Compound; Space group; Case; Theory; Arsenic-75 quadrupolar coupling constant C_Q [MHz]; Voronoi atomic spin population ρ [electrons]
zincblende GaAs; F4̄3m; Taᵢ center, charge +2, spin 3/2, about Td symmetry, nucleus: As with 4 Ga at 2.45 to 2.46 Å, 6.34 Å from the atom with the most spin, mean of 24 alike; DD-PBE0 on HSE06 geometries; 6.89; 0.004